According to PBE0-D3(BJ)//ωB97X-D3(BJ), the gas-phase dissociative electron attachment e⁻ + SnHEt → SnEt + H⁻ (remark: not checked against measurements) has a thermochemical threshold at 0 K of 1.93 eV.